DFT results

rev-vdW-DF2 predicts that the reaction NiCp(NO)* → Ni(Cp)* + NO* on Al/Ni-terminated NiAl(110) precovered with 12.8 Al per nm² (0.94 nm² cell) (remark: the surface itself rearranges) has a d(Ni–N) at the transition state for the bond being cleaved of 2.80 Å, a ν‡ (magnitude of the imaginary frequency, fixed slab) of 63 cm-1 and a zero-point energy correction to the forward activation energy of -0.01 eV.